First-principles data

Task: estimate the r2SCAN with half a core hole result for an O atom (neighbours In at 2.03 Å (which has 5 O), In at 2.13 Å (5 O), In at 2.20 Å (6 O); 2.76 Å from the defect) at an O vacancy (charge +2; the missing O was bonded to 1 In and 1 Ga; nearest metals In at 2.3 Å, Zn at 2.9 Å, Ga at 3.1 Å, In at 3.2 Å and In at 3.3 Å) in amorphous InGaZnO4 generated with a cooling rate of 3 K/ps (broadening width 1 eV, energies corrected to reproduce the experimental peak in ZnO) (remark: not checked against measurements; a learned potential made the glass; includes a lasting rearrangement of the glass).
Answer: maximum cross-section σ_max of the 1st of 4 O K-edge absorption peaks 0.94 Mb, σ_abs at O K-edge peak 2 of 4 0.74 Mb, O K-edge XAS peak height (absolute cross section, 3rd of 4 peaks) 0.92 Mb and O K-edge XAS peak cross-section (peak 4 of 4) 0.44 Mb